Simulation summary

α-Al2O3 in R-3c, C on Al's site next to Y on Al's site, charge +1, atom: Y with 6 O at 1.99 to 2.38 Å and 1 C at 3.12 Å, part of the defect | PBEsol ΔSCF on r2SCAN geometries (remark: such values missed their lab check, which had only other elements) | Y 3d core-level shift with respect to Y_Al in the 0 charge state 0.29 eV
HfZrO4 in Pc, Y on Zr's site next to Y on Zr's site, polar orthorhombic phase, Hf and Zr in alternate (001) planes, charge 0, atom: Y with 8 O at 2.16 to 3.05 Å, part of the defect | PBEsol ΔSCF on r2SCAN geometries (remark: such values missed their lab check, which had only other elements) | Y 3d core-level shift with respect to Y_Hf in the -1 charge state 0.13 eV
alpha-SnO in #129, defect pair of a K dopant on a Sn site and an Y dopant on a Sn site, charge 0, atom: Y with 4 O at 2.15 to 2.25 Å, part of the defect | HSE06 ΔSCF on r2SCAN geometries (remark: such values missed their lab check, which had only other elements) | Y 3d core-level shift with respect to Y_Sn in the +1 charge state -0.42 eV
cubic Y<sub>2</sub>O<sub>3</sub>, Ca dopant on an Y site, charge -1, on the Y site with 6 O at 2.28 Å, atom: Y with 6 O at 2.22 to 2.36 Å, 3.5 Å from the defect | HSE06 ΔSCF on r2SCAN geometries (remark: such values missed their lab check, which had only other elements) | Y 3d BE shift referenced to the same crystallographic site in the pristine host -0.37 eV | Y 3d BE shift referenced to the mean over Y sites in the pristine host -0.40 eV
quartz-type GeO<sub>2</sub>, defect pair of an Al dopant on a Ge site and an Y dopant on a Ge site, charge 0, atom: Y with 7 O at 2.05 to 2.64 Å, part of the defect | r2SCAN ΔSCF (remark: such values missed their lab check, which had only other elements) | Y 3d core-level shift with respect to Y_Ge in the -1 charge state 1.51 eV | initial-state Y 3d binding-energy shift with respect to the Y_Ge defect with charge -1 1.57 eV | final-state contribution to the Y 3d core-level shift relative to Y on the Ge site in charge state -1 -0.06 eV